Formula; Symmetry; Theory; Free-carrier plasma frequency [eV]; Root mean square (RMS) electron velocity on the Fermi surface [×10⁵ m/s]; ρλ [×10⁻¹⁶ Ω m²]; min. plasma freq. [eV]; ω_p,max [eV]; ρλ product along the best axis [×10⁻¹⁶ Ω m²]
hexagonal Ag2BiV3S6; P-62m, No. 189; r²SCAN; 1.47; 1.91; 48.3; 0.92; 1.67; 38.8
tetragonal SnSb; I4mm, No. 107; r²SCAN+rVV10; 7.07; 13.6; 14.2; 2.80; 8.43; 10.2
monoclinic Sc4Rh2Cu3; C2/m, No. 12; r²SCAN; 3.36; 3.61; 17.0; 3.00; 3.94; 13.0
trigonal ThScZn2Ga2; P-3m1, No. 164; r²SCAN; 3.55; 4.60; 19.1; 2.98; 3.80; 17.2